## scission of surface-bound W(CO)2 into surface-bound W(CO) and CO on W(110)
rev-vdW-DF2 results
stretched W-C bond length in the TS geometry (bond breaking): 4.02 angstrom
rigid-slab imaginary frequency at the first-order saddle point, given as a positive number: 26 cm^-1
total net Bader charge of the adsorbed species in the TS geometry: -1.49 e
change in forward activation energy on including zero-point energy: 0.02 eV